According to r2SCAN+rVV10, Sn2PtS6 (space group R-3) has an orientationally averaged effective hole mass (harmonic average) of 0.848 m_e.
According to r²SCAN, CsSnBiI6 (space group P-31c) has an orientationally averaged effective hole mass (harmonic average) of 5.797 m_e.
According to HSEsol, CaCdI4 (space group C2/m) (remark: doubtful) has an orientationally averaged effective hole mass (harmonic average) of 0.834 m_e.
At the rev-vdW-DF2 level, InSbSe (space group Pm) shows an orientationally averaged effective hole mass (harmonic average) of 0.568 m_e.
At the HSE level, ScSbO3 (space group R3m) shows an orientationally averaged effective hole mass (harmonic average) of 1.786 m_e.
At the TASK level, MgTl2SiSe4 (space group I-42m) shows an orientationally averaged effective hole mass (harmonic average) of 0.742 m_e.
According to r²SCAN, Al2GeSe (space group I-42d) has an orientationally averaged effective hole mass (harmonic average) of 0.531 m_e.
According to r²SCAN, BaSrSbI (space group R3m) has an orientationally averaged effective hole mass (harmonic average) of 0.672 m_e.
At the r²SCAN level, HfZr3Pt4Ga2Bi2 (space group C2) shows an orientationally averaged effective hole mass (harmonic average) of 0.420 m_e and a ΔH_mix relative to Zr2Pt2GaBi (I-42d) and Hf2Pt2GaBi (I-42d) of -0.316 meV/atom.
According to r²SCAN, RbNbI2Cl4 (space group P-1) (remark: doubtful) has an orientationally averaged effective hole mass (harmonic average) of 2.768 m_e.
At the GGA-PBEsol level, Mg4Hg6Te3S5Se2 (space group C2) (remark: doubtful: the gap is so narrow that the bands may be inverted) shows an orientationally averaged effective hole mass (harmonic average) of 0.157 m_e.
According to r²SCAN, CsGaO2 (space group C2/m) has an orientationally averaged effective hole mass (harmonic average) of 0.896 m_e, a VRH shear modulus G of 46.50 GPa, a Young's modulus E in the Hill approximation of 122.5 GPa, a ν (Hill average) of 0.317, a longitudinal wave velocity of the polycrystalline aggregate of 5.136 km/s and a v_t (polycrystal) of 2.658 km/s.
According to HSE, Li4Ge2S3O3 (space group P1) has an orientationally averaged effective hole mass (harmonic average) of 0.760 m_e and a ΔH_mix relative to Li2GeO3 (Imm2) and Li2GeS3 (Imm2) of 149.4 meV/atom.
At the HSE level, Cs2AgAuF6 (space group I4/mmm) shows an orientationally averaged effective hole mass (harmonic average) of 1.583 m_e.
According to r2SCAN+D3(BJ)-ATM, TaIrO4 (space group C2/m) has an orientationally averaged effective hole mass (harmonic average) of 0.657 m_e.
According to r2SCAN+D3(BJ), LaLu2AlO6 (space group Pmn21) has an orientationally averaged effective hole mass (harmonic average) of 1.413 m_e.